First-principles data

compound	symmetry	system	functional	remark	result
ScSiSe₃	-	Tl_Si defect in a sheet, 1 out of 8	r2SCAN+D3(BJ)	-	ΔE_sub 2.14 eV
Mg3ZrCu4	R-3m	(10-10) surface, 3.8 Å film	LDA	-	DOS near E_F (about ±0.2 eV) 0.707 states/eV per atom
tetragonal MgCN₂(110)	#122	film thickness 6.3 Å	MS1	doubtful: it includes the strain energy of another functional's geometry	surface formation energy 0.35 J m⁻²
triclinic Li₂Ga₂₂Ge₃	#1	two dopants in close proximity	PBEsol	doubtful	DOS near E_F (about ±0.4 eV) 0.338 states/eV per atom
monoclinic Ag₂Zn₃Ga₂	#12	-	r2SCAN	-	E_form 0.06 eV atom⁻¹
hexagonal Sc₂As(101̄0)	#189	film thickness 6.3 Å	r2SCAN	-	surface formation energy 1.15 J m⁻²
monoclinic Ba₄In₄AsP₃	#6	-	rMS-RPBEl	doubtful: it includes the strain energy of another functional's geometry	energy of mixing ΔE_mix (reference states: BaInP and BaInAs, both in space group Pnma) 1.331 meV per atom
rhombohedral Y₈SbAs₃Te₄	#166	V_Y (q = 0) defect (next to 3 As and 3 Te), vs. pure elements, 32 atoms/cell	PBEsol	-	E_form 2.74 eV